compound & symmetry & case & method & remark & result \\
\hline
CH₄N₂Se & P4̄2₁m, #113 & +1% biaxial strain in the (001) plane & LDA & doubtful & hole conductivity effective mass (directional harmonic mean) 2.212 m0 \\
Pb3O4 & P42/mbc & -2% biaxial strain in the (100) plane & PBEsol & doubtful & hole conductivity effective mass (directional harmonic mean) 1.119 m0 \\
GeO2 & I41/amd & - & PBEsol & - & hole conductivity effective mass (directional harmonic mean) 2.303 m0 \\
catangasite (Ca₃Ga₃Si₂TaO₁₄) & - & - & r2SCAN & doubtful & hole conductivity effective mass (directional harmonic mean) 3.618 m0 \\
C4H5N3O2 & P1 & at 6 GPa & rVV10 & - & hole conductivity effective mass (directional harmonic mean) 1.291 m0 \\
Lu₄Sn₃PbO₁₄ & R3̄m, #166 & - & r2SCAN & - & hole conductivity effective mass (directional harmonic mean) 1.091 m0 \\
Tl2CdZnF6 & Fm-3m & - & HLE16 & doubtful & hole conductivity effective mass (directional harmonic mean) 2.847 m0 \\
C₁₁H₁₃ClN₂O & P1̄, #2 & - & HSE06+D3 & doubtful & hole conductivity effective mass (directional harmonic mean) 5.783 m0 \\
Rb₂PtC₆N₆ & P3̄1m, #162 & on the lattice of K2PtC6N6 & AM05 & doubtful & hole conductivity effective mass (directional harmonic mean) 4.133 m0 \\
Pt₂ZrTeSe₅ & Cm, #8 & - & r2SCAN & - & hole conductivity effective mass (directional harmonic mean) 0.778 m0 \\
Cd2SnSiP4 & I-4 & - & GLLB-SC & - & hole conductivity effective mass (directional harmonic mean) 0.389 m0 \\
SrCa₂MoN₄ & Pmn2₁, #31 & - & PBEsol & doubtful & hole conductivity effective mass (directional harmonic mean) 1.697 m0 \\
MgZnO₂ & Cm, #8 & +1.6% biaxial strain in the (001) plane, other dimensions held & PBEsol & doubtful & hole conductivity effective mass (directional harmonic mean) 0.864 m0 \\
WMo3S2Te6 & Imm2 & - & r2SCAN+rVV10 & doubtful: two programs disagree under rev-vdW-DF2 & hole conductivity effective mass (directional harmonic mean) 0.748 m0 \\
PZT 50/50 & Pmm2, #25 & +0.75% biaxial strain in the (001) plane & r2SCAN+rVV10 & doubtful & hole conductivity effective mass (directional harmonic mean) 0.549 m0 \\
YGa₃Al₂N₆ & C222, #21 & - & PBEsol & doubtful & hole conductivity effective mass (directional harmonic mean) 2.210 m0 \\
aluminum arsenate & C222₁, #20 & - & LDA & - & hole conductivity effective mass (directional harmonic mean) 2.086 m0 \\
CdBiAsO5 & P-1 & - & LDA & doubtful & hole conductivity effective mass (directional harmonic mean) 2.352 m0 \\
Sn3SiO8 & I-42m & on the lattice of Zr3SiO8 & PBEsol & doubtful & hole conductivity effective mass (directional harmonic mean) 4.712 m0 \\
Cd₂MoWO₈ & I4̄, #82 & - & HSE06 & doubtful & hole conductivity effective mass (directional harmonic mean) 2.627 m0 \\
Ba₅Bi₂OSe & P4/mmm, #123 & on the lattice of Ba5Bi2OTe & TASK & - & hole conductivity effective mass (directional harmonic mean) 0.342 m0 \\
TiSHCl & R3m, #160 & +1.6% biaxial strain in the (0001) plane & TM & - & hole conductivity effective mass (directional harmonic mean) 1.113 m0 \\
calcite-type indium borate & - & +2% uniaxial strain along [1-100], other dimensions held & GLLB-SC & - & hole conductivity effective mass (directional harmonic mean) 1.760 m0 \\
CuBS2 & I-42d & -0.8% biaxial strain in the (100) plane & PBEsol & - & hole conductivity effective mass (directional harmonic mean) 0.594 m0; energy difference ΔE with respect to the unstrained lattice 1.097 meV atom⁻¹; average of the two in-plane principal stresses (tension taken as positive) -1.471 GPa \\
AgAlO2 & P63/mmc & +4.5% shear strain between [0001] and [11-20] & GLLB-SC & doubtful & hole conductivity effective mass (directional harmonic mean) 6.534 m0 \\
La2Zr2S7 & Fd-3m & - & PBEsol & - & hole conductivity effective mass (directional harmonic mean) 0.309 m0 \\
NaBaLaBr₆ & P3, #143 & +1% biaxial strain in the (0001) plane & PBEsol & doubtful & hole conductivity effective mass (directional harmonic mean) 0.836 m0 \\
MgBeHg₄S₆ & Cm, #8 & - & r2SCAN & - & hole conductivity effective mass (directional harmonic mean) 0.392 m0 \\
silver cyanide & R3m, #160 & +0.5% biaxial strain in the (11-20) plane & rev-vdW-DF2 & - & hole conductivity effective mass (directional harmonic mean) 1.509 m0; energy difference ΔE with respect to the unstrained lattice 0.541 meV atom⁻¹; average of the two in-plane principal stresses (tension taken as positive) 1.012 GPa \\
SrPtBr₆ & R3̄m, #166 & - & TASK & - & hole conductivity effective mass (directional harmonic mean) 1.968 m0 \\
CsKInBi & R3m, #160 & at 1.5 GPa & LAK & - & hole conductivity effective mass (directional harmonic mean) 0.574 m0 \\
SrAsP & Pna2₁, #33 & - & WC & - & hole conductivity effective mass (directional harmonic mean) 1.303 m0 \\